{"compound": "NbO6Pb2Zr", "space_group": "Fm-3m", "method": "DFT (LDA)", "density of electronic states g(E) within roughly 0.4 eV on either side of the Fermi level [states/eV per atom]": 0.368}
{"compound": "Ge2MnRe (001)", "space_group": "P21", "system": "9.6 Å thick", "method": "DFT-PBEsol", "magnetization M [μB per atom]": 0.4}
{"compound": "MgO3Si (100)", "space_group": "C2/m", "system": "5.2 Å thick", "method": "rigid-ion Morse (force field)", "surface formation energy [J/m2]": 1.2}
{"compound": "C", "space_group": "R-3m", "system": "sheet, 5 layers", "measured": "C (graphene, P6/mmm): band gap 0.26 eV (film, epitaxial monolayer on SiC, substrate-induced gap)", "method": "r2SCAN+rVV10", "calculated energy band gap [eV]": 0.0}
{"compound": "MnP-type NiSi", "space_group": "Pnma", "system": "(001) surface, 5.6 Å film", "method": "WC", "density of electronic states g(E) within roughly 0.2 eV on either side of the Fermi level [states/eV per atom]": 0.607}
{"compound": "Li3PS2Se2", "space_group": "P-421m", "system": "(100) surface, 6.2 Å film", "method": "DFT-PBE", "calculated min. direct gap [eV]": 2.508}
{"compound": "corundum-type O3Ti2 (0001)", "space_group": "R-3c", "system": "4.7 Å thick", "method": "DFT (LDA)", "density of electronic states g(E) within roughly 0.2 eV on either side of the Fermi level [states/eV per atom]": 0.652}
{"compound": "SnGe2N4", "space_group": "I-42d", "method": "DFT-PBEsol", "remark": "doubtful", "harmonic mean of the directional hole effective masses [m_e]": 1.979}
{"compound": "C5Si4Sn", "space_group": "Cm", "system": "B_C (site 3 of 5), 1 out of 15", "method": "PBE0", "remark": "doubtful", "M_tot per cell [μ_B]": 0.000, "maximum local spin moment [μ_B]": 0.000}
{"compound": "CoNiSi2V2", "space_group": "R3m", "method": "DFT-PBE", "remark": "doubtful", "density of electronic states g(E) within roughly 0.4 eV on either side of the Fermi level [states/eV per atom]": 0.702, "spin polarization P close to the Fermi level [%]": 49.96}
{"compound": "HfN2Nb", "space_group": "P3m1", "method": "DFT-PBEsol", "lattice parameter a [Å]": 3.024, "c lattice constant [Å]": 5.493}
{"compound": "GaAl3As4", "space_group": "Amm2", "method": "PET-OMat-S (machine-learned potential)", "ΔEf [eV/atom]": -0.4}